Calculated properties

Calculations on NO adsorbed on Ir(111) with a precoverage of 2.9 CH2CHCH2 nm⁻² (cell cross-section 1.03 nm^2) with rev-vdW-DF2 yield a net Bader charge on the adsorbate of -0.68 e, a work function change on adsorption of 0.27 eV and a highest harmonic wavenumber of the adsorbate of 1339 cm-1.
With rev-vdW-DF2, we obtain for NH2 adsorbed on Ru(10-15) precovered with 2.4 Me-amd per nm² (1.69 nm² cell, Me-amd: N,N'-dimethylacetamidinate) a net Bader charge on the adsorbate of -0.39 e, a work function change on adsorption of -0.13 eV and a highest harmonic wavenumber of the adsorbate of 3436 cm-1.
Calculations on adsorbed Zn atom on Zn-precovered Rh(111), precoverage 15.9 × 10¹⁴ cm⁻² (cell cross-section 1.01 nm^2) with rev-vdW-DF2 yield a net Bader charge on the adsorbate of 0.04 e, a work function change on adsorption of -0.25 eV and a highest harmonic wavenumber of the adsorbate of 92 cm-1.
With rev-vdW-DF2, we obtain for SiH2I2 adsorbed on Si-terminated CoSi2(111) precovered with 3.4 acac per nm² (1.49 nm² cell, acac: acetylacetonate) (remark: the surface itself rearranges; the layer rearranges into a lower form than its reference; the layer has a lower arrangement that the search missed) a net Bader charge on the adsorbate of -0.07 e, a work function change on adsorption of 0.38 eV and a highest harmonic wavenumber of the adsorbate of 2181 cm-1.
Calculations on Ni(PF3)4 adsorbed on the mixed aluminum/nickel-terminated (110) face of NiAl already covered with 2.4 CH3 species per square nanometer (cell cross-section 1.64 nm^2) with rev-vdW-DF2 yield a net Bader charge on the adsorbate of -0.11 e, a work function change on adsorption of -0.10 eV and a highest harmonic wavenumber of the adsorbate of 897 cm-1.